DFT results

Compound  Case  Method  Remark  First-neighbour distance of the W atom [Å]
added W atom in a-LaAlO3  q = +6, ensemble mean over amorphous models, lowest-energy site in each  r2SCAN  this method missed its lab check; a learned potential made the glass  1.80